First-principles data

crystal & space group & system & functional & remark & result \\
\hline
GaZn$_{3}$Pt$_{4}$ & No. 69 & - & PET-OMAD-S (machine-learned potential) & - & cell volume per atom 14.1 Å^3/atom \\
CdCs$_{3}$Br$_{5}$ & No. 140 & zinc on the cadmium site, 1 of 4 replaced & HSE06+SOC & - & computed widest gap in the density of states around E$_{F}$ 4.297 eV; computed energy of the lowest unoccupied state relative to the highest occupied state 4.297 eV \\
Pt$_{4}$Sr$_{2}$Si$_{3}$ & No. 119 & - & r2SCAN & - & formation energy -0.93 eV atom⁻¹ \\
Bi$_{2}$TiHf$_{3}$P$_{2}$(11$\bar{2}$0) surface & No. 156 & film thickness 3.8 Å & r2SCAN & - & surface energy 1.01 J m⁻² \\
PtSeTe & No. 164 & neutral antisite tellurium on the selenium sublattice (site 1 of 2), 36-atom host supercell & r2SCAN+D3(BJ) & - & density of states within about 0.4 eV of the Fermi energy 0.334 states/eV per atom \\
B8 magnesium telluride & - & chlorine on the tellurium site, 1 of 36 replaced & OFR2 & doubtful: it includes the strain energy of another functional's geometry & substitution energy -0.12 eV \\
AlLa$_{2}$Si(010) surface & No. 26 & film thickness 18.2 Å & HISS+SOC & - & density of states within about 0.2 eV of the Fermi energy 0.809 states/eV per atom \\
VTa$_{2}$O$_{6}$ & No. 162 & neutral vacant oxygen site, 27-atom simulation cell, with respect to the elemental phases & WC & doubtful: it includes the strain energy of another functional's geometry & E$_{f}$ 6.12 eV \\
hexagonal LiO & P63/mmc & Zn substituting for Li (site 1 of 2), 1 in 36 & r2SCAN & - & total spin moment m$_{s}$ of the cell 1 μB; largest atomic spin magnetic moment 0.081 μB \\
Mo$_{2}$Ti$_{4}$Ge$_{5}$ & No. 15 & aluminum on the germanium site (next to 2 Ge, 4 Mo and 5 Ti), 1 of 20 replaced & r2SCAN & - & substitution energy 0.08 eV \\
Hf2ZrCr2N5 & R-3m & neutral Hf-on-Zr antisite, 40-atom cell & r2SCAN & - & density of states within about 0.4 eV of the Fermi energy 0.280 states/eV per atom; near-E$_{F}$ spin polarization 3.72 %; total spin moment m$_{s}$ of the cell 21.9 μB; largest atomic spin magnetic moment 2.584 μB \\
Pb$_{3}$Zr$_{5}$ & No. 193 & neutral antisite lead on the zirconium sublattice (5-fold site), 32-atom supercell, Pb-rich conditions & r2SCAN & - & E$_{f}$ 1.36 eV \\